DFT results

formula & space group & case & method & remark & electron effective mass [m₀] & expt. \\
\hline
Zr2As2S & P-3m1 & - & r²SCAN & - & 0.50 & - \\
marcasite FeS2 & Pnnm & at 5 GPa & GGA-PBEsol & - & 1.43 & - \\
InP & - & +1.2% uniaxial strain along [110] & TPSS & - & 0.05 & unstrained InP (F-43m): electron mass 0.079 m_e (298 K, density-of-states) \\
AlAs & - & +1% biaxial strain in the (111) plane & MS2 & - & 0.33 & unstrained AlAs (F-43m): electron mass 0.71 m_e (density-of-states, X minimum) \\
hawleyite (CdS) & - & +2.4% biaxial strain in the (001) plane, other dimensions held & PBEsol+D3 & - & 0.12 & unstrained CdS (P63mc): electron mass 0.2 m_e (300 K) \\
cristobalite-type BPO$_{4}$ & - & at 4.5 GPa & PW91 & - & 0.58 & - \\
rock-salt PbSe & - & +1.5% biaxial strain in the (001) plane & LDA & doubtful: the gap is so narrow that the bands may be inverted & 0.10 & unstrained PbSe (Fm-3m): electron mass 0.07 m_e (300 K) \\
CaO & - & +0.8% uniaxial strain along [111] & GGA-PBE & - & 0.59 & unstrained CaO (phase not stated): electron mass 0.5 m_e (700 K, Hall mobility) \\
cubic SrCl$_{2}$ & - & - & GGA-PBE & - & 0.39 & - \\
trigonal GaBPSb & P3m1, trigonal & - & r²SCAN & - & 0.37 & - \\
HT-lithium cobalt oxide & - & -3% biaxial strain in the (10-10) plane & PBEsol+U & - & 1.60 & - \\
B1 CaSe & - & -3% biaxial strain in the (001) plane, other dimensions held & AM05 & doubtful & 0.35 & - \\
ScAl2N3 & P3m1 & - & GGA-PBEsol & - & 1.04 & - \\
ScAlN2 & P3m1 & on the lattice of GaAlN2 & GLLB-SC & - & 0.85 & - \\
ZnO & - & at 2 GPa & GLLB-SC & - & 0.24 & ZnO (hexagonal (C6v), P63mc) at ambient pressure: electron mass 0.28 m_e (single crystal) \\
NaCl-type SrSe & - & -0.8% uniaxial strain along [110] & LDA & doubtful & 0.34 & - \\
cubic TlCl & Fm$\bar{3}$m, cubic & - & r²SCAN & - & 0.35 & TlCl (CsCl structure, Pm-3m): electron mass 0.56 m_e (polaron mass, R point) \\
trigonal InB$_{2}$N$_{2}$P & P3m1, trigonal & - & GGA-PBE & - & 0.19 & - \\
hafnon (HfSiO$_{4}$) & - & at 6 GPa & GGA-PBEsol & doubtful & 1.62 & - \\
Ga3BP4 & P-43m & - & GGA-PBEsol & - & 0.28 & - \\
2H-SnS2 & P-3m1 & +2% biaxial strain in the (0001) plane & optB86b-vdW & - & 0.40 & - \\
MgO & Fm-3m & at 1.5 GPa & GGA-PBEsol & - & 0.35 & - \\
rhombohedral PbCdSe$_{2}$ & R$\bar{3}$m, rhombohedral & - & LDA & doubtful: the gap is so narrow that the bands may be inverted & 0.19 & - \\
α-GeTe & R3m, rhombohedral & -2% biaxial strain in the (0001) plane & GLLB-SC & - & 0.35 & - \\
rhombohedral NaNGeO & R3m, rhombohedral & - & GGA-PBEsol & - & 0.28 & - \\
MgZnSSe & Pmm2 & +2.4% biaxial strain in the (010) plane & PW91 & - & 0.17 & - \\
trigonal GaBNP & P3m1, trigonal & +3% biaxial strain in the (0001) plane, other dimensions held & revPBE & - & 0.23 & - \\
CdTe & - & - & GGA-PBEsol & - & 0.05 & electron mass 0.096 m_e (298 K, density-of-states) \\
YAlN2 & P3m1 & +2% biaxial strain in the (0001) plane, other dimensions held & LDA & - & 0.25 & - \\
orthorhombic SrCa$_{3}$Zn$_{2}$N$_{4}$ & Amm2, orthorhombic & - & LDA & - & 1.27 & - \\
cubic Ca$_{4}$SeO$_{3}$ & Pm$\bar{3}$m, cubic & - & GGA-PBEsol & - & 0.47 & - \\
tetragonal In$_{3}$P$_{2}$As & I$\bar{4}$m2, tetragonal & - & GGA-PBE & - & 0.03 & - \\